First-principles data

[LAK] trigonal CTi2 [No. 166]: formation energy = -0.7 eV/atom
[DFT-LDA] monoclinic GeSi3Ti2W2 [No. 6] (remark: doubtful: it includes the strain energy of another functional's geometry): formation energy = -0.3 eV/atom
[r²SCAN] orthorhombic KLi2Sb [No. 59]: formation energy = -0.7 eV/atom
[DFT-LDA] SrLaAg2Si2 [P-3m1] (remark: doubtful: it includes the strain energy of another functional's geometry): formation energy = -0.5 eV/atom
[HSE] FrNiH [Cmcm]: formation energy = 0.1 eV/atom
[SevenNet-0 (machine-learned potential)] tetragonal ClK3O4 [No. 139]: formation energy = -1.2 eV/atom
[mBEEF] trigonal As2Ca2Sr [No. 164]: formation energy = -1.3 eV/atom
[HSE] tetragonal AsBaFe2P [No. 107]: formation energy = -0.2 eV/atom